HSEsol predicts that the (001) surface plane of stishovite (silica) (P42/mnm) (film thickness 9.4 Å) has a valence band maximum below the vacuum level of 7.94 eV. As measured, SiO2 (amorphous) has an ionisation energy of 9.4 eV.
r2SCAN meta-GGA predicts that the (110) orthorhombic AsHf surface (Cmcm) (film thickness 10.0 Å) has a surface energy γ of 1.60 J m-2.
r2SCAN meta-GGA predicts that a neutral C interstitial in Y8SbTe4Se3 (R-3m) (32-atom cell, from the pure elements) has a defect formation enthalpy ΔHf of 1.66 eV.
vdW-DF3-opt1 predicts that monoclinic Pb8S3Se3Te2 (P2/m) (remark: doubtful: it includes the strain energy of another functional's geometry) has an E_form of -0.51 eV atom⁻¹.
HSE06+D3 gives monoclinic BrCaO (C2/m) a computed direct gap Eg,dir of 5.082 eV and a hole conductivity effective mass (directional harmonic mean) of 1.121 m0.
r2SCAN meta-GGA gives the (010) surface of TiGa2F8 (C2/m) (6.9 Å film) a valence band maximum below the vacuum level of 7.90 eV.
OFR2 predicts that Ag substituting for Mg in tetragonal Mg2Pt9Y (P4/mmm) (substitution level 1/4) has a DOS within ~0.4 eV of EF of 0.806 states/eV per atom.
GGA-PBEsol predicts that monoclinic HfO8Si2Ti (Pm) has a unit cell dimension a of 4.410 Å, a b of 2.891 Å and a lattice constant c of 9.018 Å.
r2SCAN meta-GGA predicts that Se substituting for Cl in a sheet of lithium hafnium chloride (substitution level 1/24) has a valence band maximum below the vacuum level of 6.99 eV.
GAM gives the (100) surface of Pd7Au5 (C2/m) (12.8 Å film) a workfunction of 4.99 eV.
HSE12s+SOC predicts that MgAu2Zn5 (C2/m) has a computed band gap of 0.00 eV.
DFT-LDA predicts that the (0001) surface of SiGe (P-6m2) (6.4 Å film, hydrogen-capped) has a valence band maximum below the vacuum level of 4.69 eV.
PET-OMAD-S (machine-learned potential) predicts that a neutral Ge vacancy (site 4 of 7) in monoclinic CGe7Si4 (Cm) (36-atom supercell, referenced to the pure elements) has a defect formation enthalpy ΔHf of 2.99 eV.
HSE06 hybrid DFT predicts that the (101) tetragonal AsBa4P surface (P4/mmm) (film thickness 17.6 Å) has a computed band gap of 0.00 eV.
r2SCAN meta-GGA gives Pb substituting for Mn in Rb2MnF5 (P4/mmm) (1 in 4) (remark: doubtful) a computed maximum gap around the Fermi energy of 1.061 eV.
HSE06 hybrid DFT gives cubic CMn8N (Fm-3m) a highest spin magnetic moment among all atomic sites of 4.184 Bohr magnetons.